Computed values

trigonal Cl2 In1 N1 Nb2 (P-3m1) | GGA-PBEsol | volume per atom: 19.5 A^3/atom
ScWTcOs (P4/nmm) | r²SCAN | intrinsic resistivity at 300 K: 7.7 micro-ohm cm
orthorhombic Tl2O3 (thallium(III) oxide) (Pbcn) | r²SCAN | formation energy: -0.75 eV/atom [observed: Tl2O3 (Ia-3): formation enthalpy -390.37 kJ/mol (298 K)]
D019 yttrium trialuminide | r2SCAN with the coupling to phonons | electronic specific heat coefficient γ calculated with r2SCAN: 3.83 mJ/(mol K²)
trigonal Hg4 N1 Zn2 (P-3m1) | r²SCAN | formation energy: 0.08 eV/atom
tetragonal Al3 Ba1 Ge1 (I4mm), wavelength: 200, thickness: 10 | r2SCAN, for the best-conducting or the mean polarisation | Epl of the lowest plasmon mode (best-conducting or average polarization): 12.44 eV
monoclinic WO2Cl2 (tungsten dichloride dioxide) (Cc) | the Bethe-Salpeter equation (on r2SCAN's bands) | S1 exciton binding energy (BSE): 0.766 eV | first bright exciton energy above S1: 323 meV | total oscillator strength of the lowest bright exciton: 0.38 per nm³ | oscillator strength of the first bright exciton along its strongest polarization direction: 1.1 per nm³ | singlet–triplet energy gap ΔEST: 460.7 meV
monoclinic Bi4 Br2 Ru1 (C2/m) | r2SCAN+rVV10 | magnetic moment: 0.00 μB per atom
orthorhombic Ag1 Ga1 Se1 Te1 (Pna21) | r2SCAN+rVV10 | volume per atom: 27.3 A^3/atom
tetragonal Al4 Mg5 Pt5 Zn6 (I-4) | r²SCAN | density: 8.86 g/cm³ | decomposition energy (negative if stable): 164 meV per atom | E_coh per atom: 3.54 eV/atom | density of states at the Fermi level: 0.24 per eV per atom
ZnCr2O4 (Fd-3m) | r2SCAN+U | site magnetic moment (max.): 2.43 μB | magnetisation μ0M: 0.00 T | magnetic energy difference ΔE = E_other − EFM (lowest-energy other order): -25 meV per magnetic atom
orthorhombic Cl4 Cs2 Sr1 (Pbam) | r2SCAN+rVV10 (remark: without LO-TO splitting) | highest phonon wavenumber at q = 0 (without LO–TO splitting): 222 cm^-1
orthorhombic Al1 Ir1 Lu1 (Pnma) | r2SCAN, for the best-conducting or the mean polarisation | Epl of the lowest plasmon mode (best-conducting or average polarization): 16.78 eV
monoclinic Cs2 I13 P3 Zn10 (Cm), temperature: 300 | Boltzmann equation in PET-MAD, on a structure that the potential relaxed and DFT didn't | proportion of lattice thermal conductivity due to interband phonon tunnelling at room temperature (Boltzmann transport, machine-learned interatomic potential): 43 % | relative weight of the four-phonon channel in the scattering of phonons that carry heat, from MLIP-based Boltzmann transport at room temperature: 20 % | phonon mean free path at which the normalized cumulative κL reaches 0.5 (BTE with an MLFF, T = 300 K): 8.9 nm
LiTaMoO6 (R3) | DD-r2SCANH with spin-orbit coupling | calculated energy band gap: 4.39 eV
orthorhombic Al1 O8 Pt2 Ta1 (Imm2) | a learned potential, Reuss's bound at 300 K, on a structure that the potential relaxed and DFT didn't | KR (300 K, MLIP): 246.9 GPa